crystal & space group & case & functional & remark & result \\
\hline
hexagonal La₂O₃ & #164 & zirconium–oxygen defect pair (Zr_{La}–Oᵢ), in its lowest form at each charge & HSE06 & the supercell may bias an open shell's anisotropy; not checked against measurements & (+2/+1) charge transition level above the VBM at -1.5% hydrostatic volume change 0.497 eV; (+2/+1) charge transition level above the VBM at +1.5% hydrostatic volume change 0.571 eV; CTL (+2/+1) referenced to the valence band edge, -2% in-plane biaxial strain on (001) 0.451 eV; CTL (+2/+1) referenced to the valence band edge, +2% in-plane biaxial strain on (001) 0.504 eV; (+2/+1) charge transition level above the VBM at -1% strain under uniaxial stress along [100], most favorable defect orientation 0.485 eV; (+2/+1) charge transition level above the VBM at +1% strain under uniaxial stress along [100], most favorable defect orientation 0.517 eV \\
wurtzite GaN & #186 & cadmium–phosphorus defect pair (Cd_{Ga}–P_{N}), in its lowest form at each charge & HSE06 & the pair may not be bound; its two charges lie on unlike sites or axes; not checked against measurements & (0/-1) charge transition level above the VBM at -1.5% hydrostatic volume change 1.368 eV; (0/-1) charge transition level above the VBM at +1.5% hydrostatic volume change 1.319 eV; CTL (0/-1) referenced to the valence band edge, -2% in-plane biaxial strain on (001) 1.520 eV; CTL (0/-1) referenced to the valence band edge, +2% in-plane biaxial strain on (001) 1.064 eV; (0/-1) charge transition level above the VBM at -1% strain under uniaxial stress along [100], most favorable defect orientation 1.366 eV; (0/-1) charge transition level above the VBM at +1% strain under uniaxial stress along [100], most favorable defect orientation 1.336 eV \\